When the fragmentation of gaseous Sn(O$_2$CH) into Sn⁻ and O$_2$CH upon electron attachment is calculated with ωB97M-V//ωB97X-D3(BJ) (remark: not checked against measurements), the 0 K thermochemical limit for the reaction is 3.04 eV. We ran B2GP-PLYP-D3(BJ)//ωB97X-D3(BJ) on the H⁻ + Ge(O)H⁺ (rearranged) ion-pair channel of gas-phase Ge(O)H$_2$ under electron impact (remark: not checked against measurements) and found that its 0 K thermochemical limit for the reaction is 8.00 eV. When the electron-induced heterolytic cleavage SiHClBr → SiHBr⁺ + Cl⁻ in the gas phase is calculated with ωB97M-V//ωB97X-D3(BJ) (remark: not checked against measurements), the 0 K thermochemical limit for the reaction is 8.66 eV. We ran r2SCAN-D4//ωB97X-D3(BJ) on the gas-phase dissociative electron attachment e⁻ + MoCp2(OH)2 → MoCp(OH)2⁻ + Cp (remark: not checked against measurements) and found that its 0 K thermochemical limit for the reaction is 1.59 eV. We ran r2SCAN-D4//ωB97X-D3(BJ) on the gas-phase dissociative ionization e⁻ + Mo(NtBu)2Br → Mo(NtBu)2 + Br⁺ + 2 e⁻ (remark: not checked against measurements; a ground state's spin is unsure) and found that its 0 K thermochemical limit for the reaction is 16.05 eV. When the gas-phase dissociative ionization e⁻ + Si(vinyl)F2 → SiF2 + C2H3⁺ + 2 e⁻ is calculated with r2SCAN-D4//ωB97X-D3(BJ) (remark: not checked against measurements), the 0 K thermochemical limit for the reaction is 10.99 eV. We ran B2GP-PLYP-D3(BJ)//ωB97X-D3(BJ) on the gas-phase ion-pair formation e⁻ + MeNH2 → CH3⁺ + NH2⁻ + e⁻ (parent molecule: methylamine) (remark: not checked against measurements) and found that its 0 K thermochemical limit for the reaction is 12.59 eV. When the gas-phase dissociative electron attachment e⁻ + AlH2(iBu) → AlH(iBu)⁻ + H is calculated with ωB97M-V//ωB97X-D3(BJ) (remark: not checked against measurements), the 0 K thermochemical limit for the reaction is 2.56 eV. When the gas-phase dissociative electron attachment e⁻ + SiCl3(acac) → SiCl3 + acac⁻ (acac: acetylacetonato) is calculated with ωB97M-V//ωB97X-D3(BJ) (remark: not checked against measurements), the 0 K thermochemical limit for the reaction is 1.51 eV. We ran r2SCAN-D4//ωB97X-D3(BJ) on the gas-phase ion-pair formation e⁻ + SiS → Si⁺ + S⁻ + e⁻ (remark: not checked against measurements) and found that its 0 K thermochemical limit for the reaction is 12.41 eV. When the gas-phase dissociative ionization e⁻ + n-C5H12 → CH3CH2CHCH2CH3⁺ + H + 2 e⁻ (parent molecule: pentane) is calculated with PBE0-D3(BJ)//ωB97X-D3(BJ), the 0 K thermochemical limit for the reaction is 11.09 eV. When the gas-phase dissociative ionization e⁻ + SH(NEtMe) → SH⁺ + NEtMe + 2 e⁻ is calculated with ωB97M-V//ωB97X-D3(BJ) (remark: not checked against measurements), the 0 K thermochemical limit for the reaction is 12.90 eV. We ran B2GP-PLYP-D3(BJ)//ωB97X-D3(BJ) on the gas-phase dissociative ionization e⁻ + TiCp(OH) → Ti(OH) + Cp⁺ + 2 e⁻ (remark: not checked against measurements; a ground state's spin is unsure) and found that its 0 K thermochemical limit for the reaction is 12.85 eV. We ran ωB97M-V//ωB97X-D3(BJ) on the gas-phase dissociative ionization e⁻ + GaMe2(OSiMe3) → GaMe2⁺ + OSiMe3 + 2 e⁻ (remark: not checked against measurements) and found that its 0 K thermochemical limit for the reaction is 10.72 eV. We ran CCSD(T)//ωB97X-D3(BJ) on the Mn⁺ + H + 2e⁻ channel of gas-phase MnH electron ionization (remark: not checked against measurements; a ground state's spin is unsure) and found that its 0 K thermochemical limit for the reaction is 8.97 eV. We ran PBE0-D3(BJ)//ωB97X-D3(BJ) on the gas-phase dissociative electron attachment e⁻ + Si(iPr)F2 → Si(iPr)F⁻ + F (remark: not checked against measurements) and found that its 0 K thermochemical limit for the reaction is 4.59 eV.